Pb2SnTiO6 in R3m by GGA-PBE (remark: doubtful) → electron effective mass 0.43 m_e
Cu$_{2}$InGaS$_{4}$ in #82, ε$_{biax}$ = -1% in the (001) plane by GGA-PBE → electron effective mass 0.07 m_e
MgZn7S6Se2 in P3m1, -3% biaxial strain in the (0001) plane by GGA-PBEsol → electron effective mass 0.16 m_e
Hf2ZrGe3N8 in P1 by GGA-PBEsol → electron effective mass 1.30 m_e
Sr$_{2}$CaTi$_{2}$O$_{7}$ in #107, ε$_{biax}$ = +1.5% in the (100) plane by GGA-PBE → electron effective mass 0.62 m_e
rutile tin dioxide in #136 by GGA-PBEsol → electron effective mass 0.16 m_e [expt.: electron mass = 0.3 m_e (density-of-states)]
W$_{2}$Se$_{3}$Te, 2D form, under an in-plane biaxial strain of +1.6% by GGA-PBE → electron effective mass 0.33 m_e
gold(I) chloride (AuCl), 2D form by revPBE+D3(BJ) → electron effective mass 4.79 m_e
kochkarite (PbBi$_{4}$Te$_{7}$), +2.4% [11-20] uniaxial strain, lateral dimensions fixed by PBE+D3(BJ) (remark: doubtful: the gap is so narrow that the bands may be inverted) → electron effective mass 0.11 m_e [expt.: PbBi4Te7 (P-3m1): electron mass = 0.29 m_e (effective carrier mass, strongly degenerate n-type, plasma edge reflectivity)]
Al$_{3}$PAs$_{2}$ in #119 by LDA (remark: doubtful) → electron effective mass 0.34 m_e
MgLa$_{2}$O$_{4}$ in #139, ε$_{biax}$ = +0.8% in the (001) plane by LAK → electron effective mass 0.57 m_e
MoCl6 in Im-3m by r2SCAN+rVV10 → electron effective mass 2.35 m_e
Al4TeSe2S, sheet by WC → electron effective mass 0.42 m_e
K2GeBr6 in P4/mnc by PBE+D3(BJ) → electron effective mass 0.46 m_e
WMo3S8 in Imm2, +0.75% uniaxial strain along [100] by GFN1-xTB (tight binding) → electron effective mass 0.83 m_e
8H-silicon carbide, ε$_{biax}$ = -1.5% in the (0001) plane by PBE+D3(BJ) → electron effective mass 0.37 m_e [expt.: unstrained SiC (α, wurtzite, P63mc): electron mass = 0.6 m_e]
ScAl$_{2}$N$_{3}$ in #8, constrained to the GaAl$_{2}$N$_{3}$ lattice by GGA-PBE (remark: doubtful) → electron effective mass 1.61 m_e
MgNi$_{2}$O$_{3}$ in #164, ε$_{biax}$ = -3% in the (0001) plane by WC → electron effective mass 1.04 m_e
In$_{2}$Hf$_{2}$O$_{7}$ in #12 by vdW-DF-cx → electron effective mass 0.47 m_e
LiAgH2 in Pmn21 by GGA-PBE → electron effective mass 0.58 m_e
lanthanum oxyselenide (La$_{2}$O$_{2}$Se) in #164, +2% uniaxial deformation along [0001] by TPSS (remark: doubtful) → electron effective mass 0.88 m_e
AlYO$_{3}$ in #156 by LDA → electron effective mass 0.39 m_e
TaVMoO$_{8}$ in #1, P1 ordering, 100% unlike pairs by GGA-PBEsol → electron effective mass 0.70 m_e
Hf4ZrO10 in C2/m by GGA-PBEsol (remark: doubtful) → electron effective mass 0.94 m_e
GeSe, sheet by LDA (remark: doubtful) → electron effective mass 0.12 m_e
W$_{2}$Se$_{3}$S in #8, ε$_{biax}$ = -3% in the (100) plane by GFN1-xTB (tight binding) (remark: doubtful) → electron effective mass 0.51 m_e
Al$_{8}$Se$_{5}$S$_{3}$ in #6 by PBE+D3(BJ) (remark: doubtful) → electron effective mass 0.49 m_e
cubic BaTiO3 in Pm-3m, -1% biaxial strain in the (111) plane by LDA → electron effective mass 0.56 m_e [expt.: unstrained BaTiO3 (phase not stated): electron mass = 10 m_e (smallest effective mass, slightly oxygen-deficient)]
Ba$_{2}$OS in #156 by GGA-PBE → electron effective mass 0.40 m_e
MgHgSeTe in #160 by GGA-PBE (remark: doubtful: the gap is so narrow that the bands may be inverted) → electron effective mass 0.04 m_e
Y$_{2}$Al$_{3}$BN$_{6}$ in #8, 3 GPa by GGA-PBE (remark: doubtful) → electron effective mass 0.51 m_e
BaAl2ZrO6 in R32 by r²SCAN → electron effective mass 1.04 m_e